First-principles data

PBEsol gives Ni(Mn) in KMnF₃ (space group Pnma) (on 1 of 8 sublattice sites) (remark: not the ground state; doubtful: the moment doesn't fit the electron count, so bands are partly filled on this k-mesh) a theoretical largest gap near E_F of 1.142 eV and a theoretical E_LUMO − E_HOMO of 0.000 eV.
r2SCAN+D3(BJ)-ATM gives Rh(Cd) in stannite Cu₂CdGeTe₄ (on 1 of 4 sublattice sites) a substitution energy of 1.17 eV.
LDA gives ordered Zr₀.₅Ti₀.₅Pd(110) surface (space group P4/mmm) (8.7 Å thin film) (remark: doubtful: it includes the strain energy of another functional's geometry) a surface energy γ of 1.96 J m-2.
r2SCAN predicts that a neutral Au-on-V antisite in VAu (space group P4/nmm) (32-atom cell) has a mean density of states in a window of roughly ±0.4 eV centred on E_F of 0.953 states/eV per atom.
r2SCAN gives VCr₂Pt₈(001) surface (space group Immm) (17.3 Å thin film) a mean density of states in a window of roughly ±0.2 eV centred on E_F of 0.667 states/eV per atom, a spin polarization around the Fermi energy of 34.39 % and a maximum atom-resolved spin moment of 3.390 Bohr magnetons.
PBEsol gives the (100) surface of LaAg4Al2 (space group I4/mmm) (7.0 Å film) (remark: doubtful) a mean density of states in a window of roughly ±0.2 eV centred on E_F of 0.512 states/eV per atom.
r2SCAN gives NdO₂ (space group C2/m) a magnetic moment of 1.00 μB/atom.
BEEF-vdW predicts that Nb₆WRh (space group I4/mmm) has a mean density of states in a window of roughly ±0.4 eV centred on E_F of 0.822 states/eV per atom.
r2SCAN+D4 predicts that V(I)[0] in a sheet of CdI₂ (36-atom host supercell, I-rich regime) (remark: doubtful: it includes the strain energy of another functional's geometry) has a formation energy E_f of 3.15 eV.
r2SCAN predicts that a neutral Al-on-Ru antisite (14-fold site) in Ru3PtAl4 (space group R-3m) (32-atom cell) has an average outward displacement of the defect's nearest neighbors of 0.025 Å and a largest displacement of a host atom of 0.195 Å.
r2SCAN+D3(BJ) predicts that v(O)[0] in RbVOBr₄ (space group C2) (relative to the pure elements, supercell of 28 atoms) has a formation energy E_f of 2.16 eV.
HSE12s predicts that LaZn₅Ga₂(100) surface (space group Immm) (10.1 Å thin film) (remark: doubtful: it includes the strain energy of another functional's geometry) has a surface energy γ of 1.03 J m-2.
mBEEF gives ordered MgGeSb₀.₅As₁.₅ (space group C2) a reciprocal of the direction-averaged inverse hole effective mass of 0.182 m₀.
HISS gives Li₂PtF₆ (space group P4₂/mnm) a theoretical VBM–CBM gap of 5.97 eV.
CAM-B3LYP predicts that I(Se) (site 4 of 6) in TeSe₃O (space group P1) (on 1 of 18 sublattice sites) (remark: doubtful: a hybrid seldom loses a moment, so this one has probably kept a false state from its start) has a theoretical largest gap near E_F of 1.670 eV, a theoretical E_LUMO − E_HOMO of 0.000 eV, a total spin magnetic moment of the cell of 0.000 Bohr magnetons and a maximum atom-resolved spin moment of 0.000 Bohr magnetons.
SG4 predicts that HfTa₄C₃N (space group Cm) has a ΔH_f of -0.84 eV atom⁻¹.